First-principles data

compound & space group & theory & shear modulus (Hill average) [GPa] & Young's modulus (Hill average) [GPa] & elastic constant C11 [GPa] & elastic constant C12 [GPa] & elastic constant C13 [GPa] & elastic constant C33 [GPa] \\
\hline
Mo3W5 & I-4m2 & PET-OMAD-S (machine-learned potential) & 109.2 & 290.2 & 426.7 & 214.0 & 206.3 & 437.6 \\